DFT results

| Compound | Space group | System | Theory | Remark | Result |
|---|---|---|---|---|---|
| Y2S2Te | #164 | - | DFT-r2SCAN | - | hole mass (harmonic mean over directions) 0.410 m_e; shear modulus (Hill average) 25.66 GPa; Young's modulus (Hill average) 68.12 GPa; elastic constant C11 95.83 GPa; elastic constant C12 57.37 GPa |
| Ga2ScB3N6 | #189 | in the unit cell of Ga2AlB3N6 | rev-vdW-DF2 | doubtful | hole mass (harmonic mean over directions) 0.990 m_e |
| KCdCO3F | #187 | - | GLLB-SC | doubtful | hole mass (harmonic mean over directions) 5.737 m_e |
| CsICl6 | #148 | -4.5% equibiaxial strain in (0001) | mBJ | doubtful | hole mass (harmonic mean over directions) 3.325 m_e |
| NaLiGeTeO6 | #146 | - | DFT-r2SCAN | doubtful | hole mass (harmonic mean over directions) 4.813 m_e |
| Al2Ga3N3As2 | #5 | -3% equibiaxial strain in (001) | DFT-PBEsol | - | hole mass (harmonic mean over directions) 1.212 m_e; energy relative to the unstrained cell 18.64 meV/atom; mean in-plane stress, positive in tension -6.876 GPa |
| Ca3SO6 | #148 | - | DFT-r2SCAN | doubtful | hole mass (harmonic mean over directions) 2.445 m_e |
| Cs2InSb | #11 | +1% strain along [010], no Poisson relaxation | AM05 | - | hole mass (harmonic mean over directions) 1.010 m_e; energy relative to the unstrained cell 0.439 meV/atom; uniaxial stress, positive in tension 0.286 GPa |
| PbCd4Se5 | #44 | -1.5% [001] uniaxial strain | DFT-r2SCAN | - | hole mass (harmonic mean over directions) 2.596 m_e; energy relative to the unstrained cell 0.392 meV/atom; uniaxial stress, positive in tension -0.221 GPa |
| Al4B3P3As4 | #160 | - | DFT-r2SCAN | - | hole mass (harmonic mean over directions) 0.295 m_e |
| BiN2F5 | Immm | - | r2SCAN+D3(BJ) | doubtful | hole mass (harmonic mean over directions) 7.182 m_e |
| SrAl2HfO6 | #155 | - | DFT (LDA) | doubtful | hole mass (harmonic mean over directions) 1.053 m_e |